1. β-silicon nitride, P-P pair (P<sub>Si</sub>–P<sub>Si</sub>), charge +1, spin 1/2, about C1 symmetry, nucleus: N with 2 P at 1.58 to 2.08 Å and 1 Si at 1.73 Å, 2.08 Å from the atom with the most spin: HSE06 hybrid DFT (remark: this charge is never the stable one) isotropic part of the nitrogen-14 hyperfine tensor 130 MHz, ¹⁴N anisotropic hyperfine constant b (A∥ = a + 2b) 8.41 MHz, C<sub>Q</sub>(¹⁴N) -2.78 MHz, η 0.44, net unpaired spin inside the atomic Voronoi polyhedron 0.211 electrons, spin-up minus spin-down s occupation in the atom's PAW sphere 0.042 electrons
2. sinoite (disilicon dinitride oxide), H in an interstitial position (H<sub>i</sub>), charge 0, spin 1/2, about Cs symmetry, nucleus: N with 3 Si at 1.72 to 1.73 Å, 2.92 Å from the atom with the most spin, mean of 2 alike: HSE06 hybrid DFT (remark: this charge is never the stable one) isotropic part of the nitrogen-14 hyperfine tensor 0.37 MHz, ¹⁴N anisotropic hyperfine constant b (A∥ = a + 2b) 0.49 MHz, C<sub>Q</sub>(¹⁴N) -2.25 MHz, η 0.06, net unpaired spin inside the atomic Voronoi polyhedron 0.006 electrons, p-orbital spin population in the atom's PAW sphere 0.004 electrons
3. 4H-SiC (P63mc), N on C's site next to P on C's site, 4H polytype, charge +1, spin 1/2, on the hexagonal site of C and the hexagonal site of C, about C1 symmetry, nucleus: N with 4 Si at 1.88 to 1.90 Å, part of the defect, 1.88 Å from the atom with the most spin: PBEsol on HSE06 geometries (remark: sensitive to the k-mesh) isotropic part of the nitrogen-14 hyperfine tensor 47.4 MHz, ¹⁴N anisotropic hyperfine constant b (A∥ = a + 2b) 1.10 MHz, C<sub>Q</sub>(¹⁴N) -0.74 MHz, net unpaired spin inside the atomic Voronoi polyhedron 0.046 electrons
4. gallium(III) nitride, Mn atom occupying a Ga lattice site (Mn<sub>Ga</sub>), charge +2, spin 1, about C3v symmetry, nucleus: N with 1 Mn at 1.81 Å and 3 Ga at 2.04 Å, 1.81 Å from the atom with the most spin, mean of 4 alike: PBEsol on HSE06 geometries isotropic part of the nitrogen-14 hyperfine tensor -1.36 MHz, ¹⁴N anisotropic hyperfine constant b (A∥ = a + 2b) -1.26 MHz, C<sub>Q</sub>(¹⁴N) 0.66 MHz, net unpaired spin inside the atomic Voronoi polyhedron 0.014 electrons
5. monoclinic ZrO2 (P21/c), interstitial N, charge +2, spin 1/2, about C1 symmetry, nucleus: N with 2 O at 1.35 to 1.36 Å and 3 Zr at 2.41 to 2.93 Å, part of the defect and with the most spin: r²SCAN on HSE06 geometries (remark: in a test radical the isotropic part was over 25% off the all-electron value) isotropic part of the nitrogen-14 hyperfine tensor 61.4 MHz, ¹⁴N anisotropic hyperfine constant b (A∥ = a + 2b) 42.3 MHz
6. aluminum nitride, H in an interstitial position (H<sub>i</sub>), charge 0, spin 1/2, about C3v symmetry, nucleus: N with 4 Al at 1.88 to 1.90 Å, 2.33 Å from the atom with the most spin, mean of 3 alike: r²SCAN on HSE06 geometries (remark: this charge is never the stable one; in a test radical the isotropic part was over 25% off the all-electron value) isotropic part of the nitrogen-14 hyperfine tensor 9.29 MHz, ¹⁴N anisotropic hyperfine constant b (A∥ = a + 2b) 3.10 MHz
7. zinc-blende boron nitride, O atom occupying a N lattice site (O<sub>N</sub>), charge 0, spin 1/2, about Td symmetry, nucleus: N with 4 B at 1.56 to 1.57 Å, 4.6 Å from the atom with the most spin, mean of 8 alike: HSE06 hybrid DFT (remark: this charge is never the stable one; may not be the lowest state of this charge; not fully relaxed; the cell is far too small for this state) isotropic part of the nitrogen-14 hyperfine tensor 8.75 MHz, ¹⁴N anisotropic hyperfine constant b (A∥ = a + 2b) 0.01 MHz, C<sub>Q</sub>(¹⁴N) 0.02 MHz, net unpaired spin inside the atomic Voronoi polyhedron 0.003 electrons, spin-up minus spin-down s occupation in the atom's PAW sphere 0.003 electrons